First-principles data

| Formula | System | Method | Remark | Result |
|---|---|---|---|---|
| methyl-terminated amorphous SiO<sub>2</sub> with residual OH (2.8 Si-CH<sub>3</sub> and 1.4 OH per nm²), a model of SiOCH | reaction O-[C6H15Si]* + Ru(EtCp)2 → O-Ru(EtCp)* + [C6H15Si]EtCp (Ru(EtCp)2 = bis(ethylcyclopentadienyl)ruthenium) at a full inhibitor layer of (tert-butyl)(dimethylamino)dimethylsilane (bound by SiMe2(tBu)(NMe2) + H* → SiC6H15* + C2H7N; 0.7 per nm²), 1.45 nm² cell, gas at 10 Pa | transition-state theory on optB88-vdW//r2SCAN+rVV10 | not checked against measurements; a structure isn't fully relaxed; from a constrained structure, not a true saddle; one patch of a glass that a learned potential made; the slab may have a lower form; with estimated vibrations | log10 of the first-order rate constant for reaction of the adsorbed species, in s⁻¹, at 250 °C -19.7 |
| SiMe3(OMe) adsorbed on amorphous Si2N2O with 1.7 NH2, 3.4 OH and 3.4 NH per nm² | coverage 0.85 per nm², intact | ωB97M-V//r2SCAN+rVV10 | not checked against measurements; one small patch, and a learned potential made the glass; the surface is metastable, as it has a lower form | E<sub>ad</sub> (negative values indicate attraction to the surface) -0.81 eV |
| gaseous SiHF2Br | name: bromodifluorosilane | ωB97M-V//ωB97X-D3(BJ) | not checked against measurements | EA_adiab 0.09 eV; first VDE of the corresponding monoanion 2.45 eV |
| low-density amorphous InGaZnO<sub>4</sub> (5.24 g/cm³) | O atom (bonded to 1 In, 1 Ga and 1 Zn; 2.33 Å from the defect) at interstitial H (charge -1; as a hydroxyl; nearest metals Zn at 2.4 Å, Zn at 2.4 Å, Ga at 2.7 Å, In at 3.0 Å and Zn at 3.4 Å) | DFT (r2SCAN) | not checked against measurements; a learned potential made the glass; metals trap two of the electrons, and in HSE06 such forms are almost never as stable as charge +1; includes a lasting rearrangement of the glass; without the cell's charged background, about 0.2 eV higher per unit of positive charge; with the core hole its sign may differ | initial-state ΔBE(O 1s) vs. the O mean in the defect-free film -0.63 eV; initial-state ΔBE(O 1s) vs. the same atom without the defect -0.04 eV |
| gaseous LiCp | name: (cyclopentadienyl)lithium | ωB97M-V without VV10//ωB97X-D3(BJ) | not checked against measurements | static electronic polarizability (α<sub>xx</sub> + α<sub>yy</sub> + α<sub>zz</sub>)/3 9.85 Å³ |
| heavily doped GaAs (F-43m) with 1.56% substitution of As by Si ([Si] = 3.4×10²⁰ cm⁻³) | periodic array of neutral dopants, at the undoped r2SCAN lattice, no spin-orbit coupling | LAK on r2SCAN geometries | not checked against measurements | energy of the L-point electron valley measured from the conduction-band edge, without doping 0.271 eV; change in L-valley energy upon doping, measured from the conduction band edge -0.012 eV |
| bare Mo(110) | ordered monolayer of the carboxylic acid C12H24O3 (R-COOH → RCOO* + ½ H2, R = 11-hydroxyundecyl), 4.77 molecules per nm², 1 per cell | rev-vdW-DF2 | a carboxylate has bent over, and binds through its carbon too | n(gauche) for the tail bonds 0 per cell; average number of bonds between adsorbate and surface, N<sub>b</sub> 6 per molecule; mean O_ads–Mo_surf bond length 2.19 Å; mean C_ads–Mo_surf bond length 2.46 Å |
| substitutional O at the Ni site 2.1 Å below the Al/Ni-terminated NiAl(110) surface | O relaxes off the site | r2SCAN+rVV10 on rescaled rev-vdW-DF2 geometries | the same calculation in rev-vdW-DF2 missed its lab check on pure metals; metastable, as the impurity lies lower away from the site | substitution energy with O referenced to gas-phase H<sub>2</sub>O minus H<sub>2</sub> and Ni to ferromagnetic bulk Ni 1.27 eV; energy of the impurity at this site relative to the same kind of site 4.2 Å deep (negative means more stable here) 0.02 eV |